Computed values

compound; system; functional; remark; result
α-cristobalite SiO2(101) with a single-silanol density of 4.9 nm⁻²; "band of the Ru-C stretch of CH2 bonded to C and Ru (mixed with the skeletal bend at C bonded to three C and Ru; 2 modes per cell) at the reacting site after the step O-H* + Ru(EtCp)(dmpd) → O-Ru(dmpd)* + EtCpH (dmpd = 2,4-dimethylpentadienyl), A_cell = 1.6 nm²"; rev-vdW-DF2; "not checked against measurements; the product may have lower forms"; integrated IR absorption intensity per cell, polarised along the surface normal 0.8 km/mol
aminated monoclinic HfO2(001), with 3.8 bridging NH2 and 3.8 bridging OH per nm², after adding 3.8 HF per nm²; one impact of a neutral 25 eV Ar atom, normal incidence, impact parameters 0.12 Å to F (0.3 Å above the surface) and 1.94 Å to Hf (0.8 Å below), slab at 0 K, depth measured from the topmost host atom, positive inward; r²SCAN molecular dynamics; "the total energy wasn't well conserved; one trajectory, not a mean"; "E_kin of the projectile at 1.2 fs 25.03 eV; E_kin of the projectile at 7.1 fs 25.01 eV; E_kin of the projectile at 13 fs 24.39 eV; E_kin of the projectile at 19 fs 19.25 eV; E_kin of the projectile at 22.7 fs 11.51 eV; E_kin of the projectile at 29.2 fs 3.15 eV"